Simulation summary

Ti3Ta (Imm2) was studied in r2SCAN, where its density of states within about 0.2 eV of the Fermi level equals 1.134 states/eV per atom and its mean Fermi velocity equals 2.941 10⁵ m/s.

Within PBEsol, the (001) surface of Au6Cu5 (Immm) (5.9 Å film) is found to have a density of states within about 0.2 eV of the Fermi level of 0.296 states/eV per atom.

tetragonal HfFe4Ge2(100) (P42/mnm, #136) (10.4 Å thin film) was studied in HSE12s, where its density of states within about 0.2 eV of the Fermi level equals 0.377 states/eV per atom, its spin polarisation near the Fermi level equals 9.01 % and its largest spin moment on one atom equals 3.367 μB.

hexagonal ScTi3In3(0001) (P63/m, #176) (7.0 Å thin film) was studied in r2SCAN, where its density of states within about 0.2 eV of the Fermi level equals 1.429 states/eV per atom.

trigonal Fe7Co2(10-10) (P-3m1, #164) (6.9 Å thin film) was studied in HSE03, where its density of states within about 0.2 eV of the Fermi level equals 0.248 states/eV per atom, its spin polarisation near the Fermi level equals -13.46 % and its largest spin moment on one atom equals 3.260 μB.

Within PBEsol, orthorhombic ZrNiGe(001) (Pnma, #62) (14.6 Å thin film) is found to have a density of states within about 0.2 eV of the Fermi level of 0.598 states/eV per atom.

Within r2SCAN, IrPt8 (I4/mmm) is found to have a density of states within about 0.2 eV of the Fermi level of 1.718 states/eV per atom.

tetragonal CrAl4(001) (I4/m, #87) (10.3 Å thin film) was studied in LDA (remark: doubtful), where its density of states within about 0.2 eV of the Fermi level equals 0.601 states/eV per atom, its spin polarisation near the Fermi level equals 2.12 % and its largest spin moment on one atom equals 2.417 μB.